Simulation summary

zinc-blende ZnS (space group F$\bar{4}$3m, cubic), H interstitial by r2SCAN meta-GGA -> nearest-neighbor H-S distance (charge state +1) 1.35 Å